Within HSE06, the (001) RhTa surface (P4/nmm) (17.9 Å film) is found to have a density of states within about 0.2 eV of the Fermi energy of 0.680 states/eV per atom. Within HSE06, Li2Cs2SeS (P-1) is found to have an average distance between S and its 2 nearest neighbours of 2.214 Å. Within HISS, the (010) AlAg2Te3 surface (Cc) (13.3 Å film) is found to have a computed energy band gap of 0.00 eV. A Lu dopant on a Mo site in scheelite-type MoBaO4 (I41/a) (1 in 4) was studied in r²SCAN, where its substitution energy E_sub equals 4.98 eV. Within HSE12s, the (010) Al6Cu5Ni surface (Cmmm) (6.2 Å film) (remark: doubtful: it includes the strain energy of another functional's geometry) is found to have a surface energy of 0.89 J m-2. RbCsAu4As2 (F222) was studied in HSE06, where its computed energy band gap equals 1.57 eV. Within PBEsol, the (11-20) Y2AsSb surface (P63/mmc) (8.3 Å film) is found to have a work function Φ of 3.83 eV. Within r²SCAN+SOC, SnCd2SiP4 (I-4) is found to have a me* of 0.14 m_0. the (110) ZnCdS2 surface (I-42d) (6.0 Å film) was studied in PBEsol, where its E_vac − E_VBM equals 5.95 eV. Within HSE06, a neutral vacant Ga site in Ga2ZnRhSc4 (R-3m) (32-atom cell) is found to have a density of states within about 0.4 eV of the Fermi energy of 0.440 states/eV per atom. the (110) InZnAuSc surface (F-43m) (11.7 Å film) was studied in HSE06, where its computed energy band gap equals 0.00 eV. Within EAM (force field), AgCuCo6 (Pmm2) is found to have a G_Hill of 49.99 GPa, a polycrystalline Young's modulus (Hill) of 135.4 GPa, a highest Γ-point phonon frequency of the simulation cell of 290.0 cm-1, an energy of mixing ΔE_mix (reference states: Co3Ag and Co3Cu, both in space group Pmmn) of 15.45 meV per atom, a Hill-averaged Poisson ratio of 0.355 and a longitudinal wave speed cL in a polycrystal of 4.959 km/s. Within PBEsol, the (100) surface of ZrIn2Ga (I4/mmm) (8.2 Å film) is found to have a surface energy of 1.42 J m-2. A (11-20) film of KZnP (about 8 Å thick, with Na for the outermost K) was studied in N12-SX, where its computed energy band gap equals 2.36 eV. Within rVV10, a P dopant on a Se site (site 4 of 7) in Sn3TiSSe7 (P3m1) (1 in 28) (remark: doubtful: the moment doesn't fit the electron count, so bands are partly filled on this k-mesh) is found to have a computed energy gap between occupied and unoccupied states of 0.000 eV. Within r²SCAN+SOC, a Pd dopant on a Pt site (5-fold site) in GaPt2La (Pnma) (1 in 16) is found to have a density of states within about 0.4 eV of the Fermi energy of 0.492 states/eV per atom.